## KCsTeO3 (#173)
PBE results
volume: 24 Å³/atom

## CrSiS3 (#148)
PBE results
density: 2.66 g/cm³
energy above competing phases: 58 meV/atom
cohesive energy: 4.20 eV/atom

## FeLu3Na4O8 (#12)
r2SCAN+U results
calculated band gap: 2.7 eV

## CsRbPa2Se6 (Fm-3m)
Slack's formula on r2SCAN's elastic constants results
lattice thermal conductivity at 300 K by Slack's formula: 3.3 W/(m K)

## PtZr6Mg2 (#139)
PBE results
formation energy: -0.2 eV/atom

## Co3NiCaO8 (#166)
r2SCAN+U results
remark: the magnetic order is undecided
magnetic moment: 0.1 μB/atom

## RbCrO2 (R-3m)
r2SCAN results
formation energy: -2.0 eV/atom

## wadeite-type TiK2Si3O9
r2SCANh results
magnetic moment: 0.0 μB/atom

## MnLiF3 (#1)
r2SCAN results
calculated least direct gap: 3.56 eV

## BeCo3B4 (#6)
PBE results
volume: 8 Å³/atom

## VNiH3 (Cmcm), no spin
r2SCAN results
volume: 6 Å³/atom

## Cr3FeS6 (#141)
r2SCAN results
largest atomic moment: 3.49 μB
magnetisation: 0.25 T
lead of parallel spins over the best other order: -113 meV per magnetic atom